Computed values

When Cs6OsP4 (P63mc) is calculated with r²SCAN+rVV10, the Fermi-level density of states is 0.29 per eV per atom.
When Al$_{2}$Ga$_{4}$Sc$_{3}$ (C2/m) is calculated with r2SCAN, the Fermi-level density of states is 0.35 per eV per atom.